1. fluorite CaF2, neutral F self-interstitial (F_i), 24-atom cell, Ca-rich: optB88-vdW formation energy 7.12 eV
2. ordered Si0.5Sn0.25Ge0.25 (P-4m2): rev-vdW-DF2 bulk modulus 61 GPa
3. Rh, neutral Rh self-interstitial (Rh_i), 27-atom cell: PBEsol density of states within about 0.4 eV of the Fermi level 1.267 states/eV per atom
4. t-ZrO2(100) slab, 3.6 Å film: PBEsol electron affinity 2.64 eV [experiment: ZrO2 (phase not stated): electron affinity = 2.5 eV]
5. zincblende AlP(110) slab, 15.6 Å film: r2SCAN+rVV10 ionization potential 6.01 eV
6. NaCl-type LuN(110) slab, 10.1 Å film: PBE electron affinity 2.40 eV
7. ThCr2Si2-type BaNi2As2: PBEsol volume 19.4 Å³/atom
8. SiO2, (001) film, about 8 Å thick, with Sn for the outermost Si: PBE ionization potential 4.68 eV
9. Li4NH(001) slab (I41/a), 12.3 Å film: HSE06@PBE ionization potential 3.24 eV
10. InS (R3m): PBE0 theoretical band gap 2.13 eV [experiment: InS (orthorhombic, Pnnm): band gap = 2.07 eV (4.2 K)]
11. ordered Cs0.5Na0.5F(11-20) slab (R-3m), 7.6 Å film: PBE surface energy 0.06 J/m2
12. L12 PtAu3: PET-MAD-S 1.6 (machine-learned potential) elastic Debye temperature 170.5 K
13. Fe3Ni2 (C2/m): EAM (force field) lowest optical phonon at the zone centre (negative if imaginary) 149.6 cm⁻¹
14. orthorhombic PtSi(001) slab, 6.0 Å film: WC theoretical band gap 0.00 eV [experiment: bulk PtSi (B31, Pnma): band gap = 0 eV (a metal, no gap)]
15. ordered Cd0.25Zn0.75O (P3m1), neutral Zn on the Cd site (Zn_Cd), 32-atom cell, from the pure elements: PBE (remark: doubtful: it includes the strain energy of another functional's geometry) formation energy -1.63 eV
16. AlPb(100) slab (C2/m), 15.8 Å film: PBEsol surface energy 0.54 J/m2